Simulation summary

At the r2SCAN+D3(BJ) level, a sheet of ZnPS3 in P-1 (1 layer) shows an electron affinity (EA) of 3.21 eV.
At the PBEsol+SOC level, CrIrAl2 in Fm-3m shows a net magnetization of 0.70 μ_B/atom.
At the HSE06 level, a Fe-for-Cu substitution (FeCu) in CuSbTe in Pnma (1 in 8) shows a substitution energy E_sub of 0.50 eV.
At the SCAN+rVV10 level, the (100) beta-GaAgO₂ surface (13.6 Å film) shows an electron affinity (EA) of 5.39 eV.
At the r2SCAN level, the (110) In₂SbSe surface in P4/mmm (14.8 Å film) shows a calculated band gap Eg of 0.00 eV.
According to HSE06, Cr₆ZrGe₆ in P6/mmm has a calculated band gap Eg of 0.00 eV.
At the PBEsol level, a neutral Fe vacancy (VFe) in FeZr in Pm3̄m (32-atom cell) (remark: doubtful) shows a total magnetization of the cell of 0.566 Bohr magnetons.
At the r2SCAN+D3(BJ)-ATM+SOC level, the (110) Zn₃AuCa surface in Cmcm (20.5 Å film) shows an average DOS within approximately ±0.2 eV of the Fermi level of 0.442 states/eV per atom.
According to r2SCAN+SOC, the (010) surface of Ti2AgAl3 in Cmmm (12.4 Å film) has a calculated band gap Eg of 0.00 eV.
At the WC level, Ga₂InP₂Sb in Imm2 (remark: doubtful: the gap is so narrow that the bands may be crossed or inverted) shows a calculated smallest direct gap of 0.023 eV.
At the HSE06 level, a Zr-for-Ta substitution (ZrTa) (site 1 of 3) in NbTa₄Hf₃C₈ in P2/m (1 in 8) shows an average DOS within approximately ±0.4 eV of the Fermi level of 0.216 states/eV per atom.
According to HSE06, the (110) Bi₂GaIn₆ surface in C2/m (9.3 Å film) has an average DOS within approximately ±0.2 eV of the Fermi level of 0.367 states/eV per atom.
At the MACE-MPA-0 (machine-learned potential) level, a Mo-for-Ti substitution (MoTi) in 211 MAX phase AlTi₂C (1 in 16) shows a substitution energy E_sub of 0.67 eV.
At the PBEsol level, the (101) AuIrSr₄ surface in P4/mmm (8.5 Å film) shows a surface energy of 0.46 J/m².
According to PET-OMat-S (machine-learned potential), a neutral In vacancy in MgAuIn in P-62m (27-atom cell, from the pure elements) has an E_f of 0.77 eV.
According to PET-MAD-S 1.6 (machine-learned potential), the (001) SnZr₂ surface in Pnma (4.6 Å film) has a surface energy of 1.70 J/m².